Computed values

| Compound | Symmetry | Case | Method | Remark | Result |
|---|---|---|---|---|---|
| a Si dangling bond (backed by three O) with added Br near the interface of SiO2 on Si0.75Ge0.25(001) strained to Si | - | 3.6 Å into the amorphous SiO2 from interface 2 | r2SCAN | one site in one model; the site was built around H, so may be tight; a lower structure may be missing; not checked against measurements | energy gain on capture of a free Br atom (positive if bound) without change of the charge state 0 4.33 eV; binding energy (BE) relative to gas-phase atomic Br (EF − E_VBM = 0 in Si0.75Ge0.25, positive means bound) 4.33 eV; binding energy relative to an isolated Br atom with the Fermi level at midgap of Si0.75Ge0.25 (positive = bound) 4.33 eV; energy released on binding a free Br atom with the Fermi level at the bottom of the Si0.75Ge0.25 conduction band 4.33 eV |
| polar orthorhombic HfO2 | Pca21, #29 | Ti–Zr complex (Ti_Hf–Zr_Hf), charge -2, spin 1, about C1 symmetry, nucleus: Ti with 7 O at 2.15 to 2.40 Å, part of the defect and with the most spin | HSE06 | transition-metal guests' couplings missed their lab check; much of the isotropic part may be the PAW potential's error; the electron may be partly the host's own; the orbital term is left out, and may be large | isotropic HFCC of titanium-47 41.9 MHz |
| orthorhombic Hf0.5Zr0.5O2(100) on amorphous SiO2 | - | added F atom (bonded to 1 Hf at 2.12 Å and 1 Zr at 2.13 Å with an angle of 123°; 0.7 Å into the orthorhombic Hf0.5Zr0.5O2 from the interface) at an O vacancy with added F (charge 0; spin moment 1 μB; 0.7 Å into the orthorhombic Hf0.5Zr0.5O2 from the interface) in a stack | HSE06 ΔSCF | atoms' shifts narrowly missed their lab check; one small model of the interface; the alloy is an ordered stand-in; the mean of any spin-split line | core-level F 1s binding energy (from the valence band maximum of orthorhombic Hf0.5Zr0.5O2, calibrated to one measured line) 682.10 eV |
| SiC | F-43m, #216 | (100) biaxial tension, equal in-plane strains, zero out-of-plane normal stress | RPBE | - | average biaxial true stress at 12% equibiaxial strain 34.6 GPa; average biaxial true stress at 14% equibiaxial strain 38.2 GPa; average biaxial true stress at 16% equibiaxial strain 41.2 GPa; average biaxial true stress at 18% equibiaxial strain 43.6 GPa; average biaxial true stress at 20% equibiaxial strain 45.4 GPa; average biaxial true stress at 22% equibiaxial strain 46.8 GPa |